| Formula | Space group | System | Functional | Remark | Result |
|---|---|---|---|---|---|
| wurtzite gallium(III) nitride | - | nearest-neighbor Si$_{Ga}$–Be$_{Ga}$ pair, charge 0, Cs symmetry, local vibrational mode: the 2nd highest of 9, mainly a stretch of N-Si | r2SCAN meta-GGA | may lie within the host's longitudinal optical band | share of the mode's kinetic energy (on an N 1.78 Å from the defect's Si) 0.56; share of the mode's kinetic energy (on the defect's Si) 0.13; share of the mode's kinetic energy (on an N 1.76 Å from the defect's Si) 0.04; share of the mode's kinetic energy (on an N 1.80 Å from the defect's Si) 0.04; share of the mode's kinetic energy (on an N 1.77 Å from the defect's Be) 0.02; share of the mode's kinetic energy (on an N 1.79 Å from the defect's Si) 0.02 |
| the reaction Cu(hfac)2(g) + 2 Al(CH3)3(g) + 21/2 H2(g) → CuAl(s) + Al(hfac)(CH3)2(g) + CH3CCH(g) + C2H4(g) + 4 CH4(g) + 2 H2O(g) + 6 HF(g) | - | hfac: hexafluoroacetylacetonate | rev-vdW-DF2 | this method missed its lab check, putting depositions too far uphill | electronic reaction energy -8.66 eV; reaction free energy with each gas at 1 bar (200 °C) -8.92 eV; reaction free energy with each gas at 1 bar (300 °C) -9.27 eV; reaction free energy with each gas at 1 bar (400 °C) -9.59 eV |
| aqueous Ga-N scission with HF$_2$⁻ as the etching species (Ga(NH$_2$)$_2$(NH$_3$)-NHGa(NH$_2$)$_2$(NH$_3$) cluster for GaN) | - | 3 additional explicit waters, etchant concentration 1 mol/L, via initial coordination of the entering group to the metal | ωB97M-V/SMD//B3LYP-D4 | this method missed its lab check; the metal has fewer neighbors than in many solids, so may react far more easily than its film; the metal may hold too few waters; ωB97M-V's barriers on metals are below measured ones; forms with a further bridge, which can be much lower, were left out | gas-phase electronic part of the Gibbs energy barrier at 25 °C 98.7 kJ/mol; continuum solvation part of the Gibbs energy barrier at 25 °C -37.0 kJ/mol; zero-point part of the Gibbs energy barrier at 25 °C -8.8 kJ/mol; thermal enthalpy part of the Gibbs energy barrier at 25 °C -0.7 kJ/mol; entropic (-TΔS) part of the Gibbs energy barrier at 25 °C 0.2 kJ/mol |
| amorphous Ga-Zn oxide (Ga:Zn = 1:2) | - | Zn atom (bonded to 4 O; 2.46 Å from the defect) at interstitial H (charge +1; as a hydroxyl; nearest metals Zn at 2.4 Å, Zn at 2.5 Å, Ga at 2.6 Å, Zn at 2.7 Å and Ga at 3.4 Å) | HSE06 on r2SCAN geometries | such values missed their lab check; a learned potential made the glass; includes a lasting rearrangement of the glass | quadrupole coupling C_Q of ⁶⁷Zn 30.3 MHz |
| Ca-Hf co-doped h-BN-like AlN (8.33% Ca, 8.33% Hf of cation sites), constrained to be planar | - | epitaxially strained to the (0001) plane of the wurtzite phase at +3% biaxial strain, single Al$_{40}$Ca$_4$Hf$_4$N$_{48}$ SQS | r2SCAN+rVV10 | - | volume per cation site 20.70 Å³; c/a ratio 1.331; mean in-plane stress (positive if tensile) -10.7 GPa |
| (101) surface of α-cristobalite SiO$_2$ with 4.9 Q³ silanols/nm² | - | band of the Si-O stretch of OH bonded to Si (mixed with the motion of the slab's own bonds; bend of OH bonded to Si; 7 modes per cell) at the reacting site after the step O-H* + RuCpEt(CO)2 → O-Ru(C5H5)(CO)2* + C2H6, slab model with a cell area of 1.6 nm² | rev-vdW-DF2 | such values missed their lab check in r2SCAN+rVV10; the product may have lower forms | harmonic wavenumber (intensity-weighted mean) 902 cm-1 |
| amorphous oxide of In and Zn in the atomic ratio 2:1 | - | O atom (bonded to 2 In and 1 Zn; 2.27 Å from the defect) at interstitial H (charge +1; as a hydroxyl; nearest metals In at 2.6 Å, In at 2.6 Å, In at 2.6 Å, In at 2.7 Å and Zn at 2.8 Å) | HSE06 on r2SCAN geometries | such values missed their lab check; a learned potential made the glass; includes a lasting rearrangement of the glass | quadrupole coupling C_Q of ¹⁷O -4.24 MHz |
| H interstitial defect near the HfO$_2$–GaAs(110) interface | - | 1.9 Å into the GaAs from interface 2, the lower (110) face of GaAs against HfO2, bonded to 1 As + 1 Ga at charge +1, bonded to 1 Ga at charge -1 | HSE06 hybrid DFT | one site in one model; this method missed its lab check | isotropic As-75 hyperfine coupling of the atom with the most spin (charge state 0) 278.4 MHz |
| CH$_3$OH_ad on the iridium (111) facet already bearing Cp ligands at a surface density of 1.9 nm⁻² | - | periodic surface cell of 1.61 square nanometres | rev-vdW-DF2 | this method missed its lab check on clean surfaces; the layer has a lower arrangement that the search missed; the clean surface's cell may differ in width; it binds differently on the clean surface | change in adsorption energy from the clean surface (positive if weaker) 0.15 eV |
| monoclinic indium gallium zinc oxide | P2/m, monoclinic | W$_{In}$ center, Ga and Zn ordered in rows, charge +1, spin 1, on the In site with 6 O at a mean 2.19 Å, about C2h symmetry, nucleus: W with 6 O at 2.02 to 2.13 Å, part of the defect and with the most spin | DD-PBE0 on HSE06 geometries | transition-metal guests' couplings missed their lab check; sensitive to the k-mesh; rough, as it's sensitive to the k-mesh; the orbital term is left out, and may be large; the isotropic part lacks core polarization | axial ¹⁸³W hyperfine coupling b (A∥ = a + 2b) 16.8 MHz |
| bare wurtzite ZnO(10-10) | - | F atom (in FN; bonded to N) of reacted NF3 (split into FN (on O) and 2 × F (on Zn)), coverage 0.75 per nm² | PBEsol ΔSCF on r2SCAN+rVV10 geometries | not checked against measurements; other products may be lower; less sure, as electrons probably drifted into a level that the hole pulls down | core-level F 1s binding-energy shift (relative to F bonded to N in gaseous NF3) -4.15 eV |
| Hf$_{0.75}$Zr$_{0.25}$O$_2$:Si (3.12 cat%) in the monoclinic P21/c phase | - | fully relaxed, single Hf$_{23}$Zr$_8$SiO$_{64}$ SQS | r2SCAN+rVV10 | not checked against measurements | mean optical permittivity 4.61 |